Computed values

HSE06 gives the BiLaCa<sub>2</sub>O<sub>6</sub>(11-20) surface in No. 148 (thickness t = 9.0 Å) an electron affinity χ of 3.31 eV.
PBEsol predicts that S<sub>Cl</sub> in TiRb<sub>2</sub>Cl<sub>4</sub>Br<sub>2</sub> in No. 139 (1 out of 16) has a substitution energy of 2.59 eV.
LDA predicts that the (100) surface of Zr2InAl in I-4m2 (6.2 Å film) has a density of states within about 0.2 eV of the Fermi energy of 0.997 states/eV per atom.
TASK predicts that the GaNi<sub>2</sub>Pt(1 0 0) surface in No. 119 (thickness t = 7.5 Å) has a work function φ of 4.60 eV.
optB88-vdW gives Hf<sub>Sn</sub>[0] (site 1 of 2) in SnHfS<sub>4</sub> in No. 156 (cell size N<sub>atoms</sub> = 48) a calculated width of the largest electronic gap close to E<sub>F</sub> of 0.607 eV and a calculated highest occupied to lowest unoccupied eigenvalue gap of 0.607 eV.
BEEF-vdW predicts that the (110) surface of CoGaGe in F-43m (5.9 Å film) has a work function φ of 4.85 eV.
r2SCAN predicts that the Pt<sub>8</sub>Hf(1 0 0) surface in No. 139 (thickness t = 4.2 Å) has a work function φ of 5.31 eV.
r2SCAN+SOC gives the PtY<sub>2</sub>Te(11-20) surface in No. 160 (thickness t = 8.3 Å) (remark: doubtful: it includes the strain energy of another functional's geometry) a surface energy per unit area of 1.05 J/m².
HSE06 predicts that Ge<sub>Sn</sub> in SnSr<sub>2</sub>F<sub>8</sub> in No. 12 (1 out of 4) has a substitution energy of 0.07 eV.
HSE06 gives the Rh<sub>3</sub>MnTi<sub>4</sub>(1 1 0) surface in No. 123 (thickness t = 6.3 Å) a work function φ of 4.35 eV.
HISS gives the SnTiZr(1 0 0) surface in No. 139 (thickness t = 4.0 Å) (remark: doubtful: it includes the strain energy of another functional's geometry) a surface energy per unit area of 1.91 J/m².
PET-OMat-S+D3(BJ) (machine-learned potential) predicts that a two-dimensional (2D) nanosheet of ordered GaTe<sub>0.5</sub>Se<sub>0.5</sub> in No. 62 (2-layer) has an energy of cleavage of 0.29 J/m².